Calculated properties

## Rb₃CePr₂S₆ [C2/m]
r2SCAN+rVV10 results
net moment without the 4f moments of Pr: 1 μB per formula unit
magnetisation without the 4f moments of Pr: 0.033 T